{"formula": "MgPd4Ag", "sg": "C2/m", "xc": "r²SCAN", "interband ε2 at 0.5 eV": 62, "interband ε2 at 0.75 eV": 41, "interband ε2 at 1 eV": 29, "interband ε2 at 1.25 eV": 22, "interband ε2 at 1.5 eV": 19, "interband ε2 at 2 eV": 16}
{"formula": "YPdZn", "sg": "Cmcm", "xc": "r²SCAN", "interband ε2 at 3 eV": 6.3, "interband ε2 at 5 eV": 6.8}